DFT results

crystal	space group	method	formation energy [eV/atom]
SrGa2H2	P-3m1	PET-OMat-S (machine-learned potential)	-0.4